Calculated properties

H_i in a-In2O3 (180-atom sample no. 6) was studied in r2SCAN + transition-state theory (remark: a learned potential made the glass; not checked against measurements), where its ratio of the proton's diffusivity to the deuteron's (at 100 °C) equals 1.9, its ratio of the proton's diffusivity to the deuteron's (at 200 °C) equals 1.6, its ratio of the proton's diffusivity to the deuteron's (at 300 °C) equals 1.5 and its ratio of the proton's diffusivity to the deuteron's (at 400 °C) equals 1.4.

H_i in a-InGaZnO4 (168-atom sample no. 5) was studied in r2SCAN + transition-state theory (remark: a learned potential made the glass; not checked against measurements), where its ratio of the proton's diffusivity to the deuteron's (at 100 °C) equals 2.1, its ratio of the proton's diffusivity to the deuteron's (at 200 °C) equals 1.7 and its ratio of the proton's diffusivity to the deuteron's (at 300 °C) equals 1.5.

Within r2SCAN + transition-state theory, hydrogen interstitial defect in a-In-Ga-O, In/Ga = 1/1 (180-atom sample no. 6) (remark: a learned potential made the glass; not checked against measurements) is found to have a ratio of the proton's diffusivity to the deuteron's (at 100 °C) of 1.9.

Within r2SCAN + transition-state theory, hydrogen interstitial defect in a-In-W-O, In/W = 14/1 (156-atom sample no. 6) (remark: a learned potential made the glass; not checked against measurements) is found to have a ratio of the proton's diffusivity to the deuteron's (at 100 °C) of 3.4, a ratio of the proton's diffusivity to the deuteron's (at 200 °C) of 2.7, a ratio of the proton's diffusivity to the deuteron's (at 300 °C) of 2.2 and a ratio of the proton's diffusivity to the deuteron's (at 400 °C) of 1.9.